{"compound": "Mo2CGe", "space_group": "#187", "method": "SevenNet-l3i5 (machine-learned potential)", "stiffness matrix element C44 [GPa]": 50.76, "Poisson's ratio (Hill)": 0.349, "polycrystalline longitudinal sound velocity [km/s]": 5.744, "polycrystalline shear wave velocity [km/s]": 2.768, "θ_D from the mean sound velocity [K]": 391.1}
{"compound": "ordered Mg0.5Zn0.5Se", "space_group": "#186", "method": "PET-OMAD-S+D3(BJ) (machine-learned potential)", "stiffness matrix element C44 [GPa]": 14.38, "Poisson's ratio (Hill)": 0.356, "polycrystalline longitudinal sound velocity [km/s]": 4.297, "polycrystalline shear wave velocity [km/s]": 2.030, "θ_D from the mean sound velocity [K]": 237.6}
{"compound": "B2 BePd", "space_group": "Pm-3m", "method": "DFT-PBEsol", "stiffness matrix element C44 [GPa]": 89.67, "Poisson's ratio (Hill)": 0.334, "polycrystalline longitudinal sound velocity [km/s]": 5.744, "polycrystalline shear wave velocity [km/s]": 2.867, "θ_D from the mean sound velocity [K]": 431.1}
{"compound": "wurtzite boron monophosphide", "space_group": "#186", "system": "under 16 GPa", "experiment": "BP (F-43m) at ambient pressure: Poisson's ratio 0.19, Debye temperature 985 K", "method": "PET-OMAD-S (machine-learned potential)", "stiffness matrix element C44 [GPa]": 123.1, "Poisson's ratio (Hill)": 0.229, "polycrystalline longitudinal sound velocity [km/s]": 11.31, "polycrystalline shear wave velocity [km/s]": 6.704, "θ_D from the mean sound velocity [K]": 1005}
{"compound": "O3-NaRhO2", "space_group": "#166", "method": "PET-OMAD-S (machine-learned potential)", "stiffness matrix element C44 [GPa]": 58.00, "Poisson's ratio (Hill)": 0.272, "polycrystalline longitudinal sound velocity [km/s]": 5.918, "polycrystalline shear wave velocity [km/s]": 3.313, "θ_D from the mean sound velocity [K]": 497.5}